Computed values

| Crystal | Space group | Theory | Remark | Result |
|---|---|---|---|---|
| CuCd2GaTe4 | I-42m, #121 | HSE06 hybrid DFT | - | m_h* (harmonic average over directions) 0.222 m0 |
| MgCdSeTe | R3m, #160 | OFR2 | - | m_h* (harmonic average over directions) 0.298 m0 |
| Cs2As2P | Fmmm, #69 | r2SCAN meta-GGA | - | m_h* (harmonic average over directions) 0.675 m0 |
| Zn2ZrTi2SnO10 | Cm, #8 | r2SCAN meta-GGA | doubtful | m_h* (harmonic average over directions) 3.565 m0 |
| Sr2ScAgTe4 | P2/m, #10 | MN15-L | - | m_h* (harmonic average over directions) 0.416 m0 |
| Y4Si3GeO14 | P21, #4 | r2SCAN meta-GGA | - | m_h* (harmonic average over directions) 3.063 m0; Hill shear modulus 67.24 GPa; Young's modulus E in the Hill approximation 176.2 GPa; ΔE_mix vs. P43212 Y2Ge2O7 and P43212 Y2Si2O7 2.089 meV/atom; VRH Poisson's ratio 0.310; aggregate compressional wave velocity V_P 7.380 km/s |
| Mg3HgTeSe3 | R3m, #160 | PBEsol+D3 | - | m_h* (harmonic average over directions) 0.317 m0; ΔE_mix vs. P-43m Mg3HgTe4 and P-43m Mg3HgSe4 11.21 meV/atom |
| CuAgCdSiS2Te2 | C2 | GGA-PBEsol | doubtful: the gap is so narrow that the bands may be inverted | m_h* (harmonic average over directions) 0.472 m0 |
| Sr3PbO4 | Pm-3m | DFT-LDA | - | m_h* (harmonic average over directions) 0.173 m0 |
| magnesium zirconate | Pnma, #62 | rSCAN | - | m_h* (harmonic average over directions) 0.903 m0 |
| Sn4GeS4Se6 | Cm | DFT-LDA | - | m_h* (harmonic average over directions) 0.489 m0 |
| Li2MgTiO4 | I-4m2, #119 | r2SCAN meta-GGA | doubtful | m_h* (harmonic average over directions) 1.479 m0 |